DFT results

hybrid DFT (HSE06) predicts that Sn₅Ge₂Si₃ (R3m) (remark: doubtful: it includes the strain energy of another functional's geometry) has a ΔEf of 0.19 eV/atom.